{"compound": "InGaS2Se", "space_group": "Cm", "system": "(001) in-plane biaxial strain of +1.5%", "method": "HLE17", "theoretical band gap [eV]": 0.93}
{"compound": "AgMg3Zn2", "space_group": "Amm2", "method": "HSE06", "theoretical band gap [eV]": 0.00}
{"compound": "YMn2Ga2C", "space_group": "P4/mmm", "system": "under uniaxial strain of -3% in the [100] direction, other dimensions fixed", "method": "OFR2", "theoretical band gap [eV]": 0.00}
{"compound": "Ga3AlSbP3", "space_group": "Pm", "method": "r²SCAN", "theoretical band gap [eV]": 0.64}
{"compound": "Mo2AuC", "space_group": "P63/mmc", "method": "HSE06", "theoretical band gap [eV]": 0.00}
{"compound": "FrCs3Br4", "space_group": "Cmmm", "system": "-0.75% biaxial strain in the (010) plane", "method": "DD-RSH-CAM", "theoretical band gap [eV]": 7.45}
{"compound": "CoIn4", "space_group": "I4/mmm", "method": "r²SCAN", "theoretical band gap [eV]": 0.00}
{"compound": "Sn2CGe", "space_group": "P63mc", "system": "(10-10) in-plane biaxial strain of -1.2%", "method": "LDA+SOC", "theoretical band gap [eV]": 0.00}
{"compound": "BeGaAlSe4", "space_group": "I-4", "system": "-1.6% biaxial strain in the (001) plane", "method": "WC", "theoretical band gap [eV]": 1.73}
{"compound": "Sc8Zr2ZnHg", "space_group": "I4/mmm", "method": "HSE06", "theoretical band gap [eV]": 0.00}
{"compound": "TaW3", "space_group": "Immm", "system": "-2% biaxial strain in the (001) plane", "method": "r2SCAN+SOC", "theoretical band gap [eV]": 0.00}
{"compound": "LiTiPtAl", "space_group": "F-43m", "system": "on the lattice of LiTiPtIn", "method": "HSEsol", "theoretical band gap [eV]": 1.46}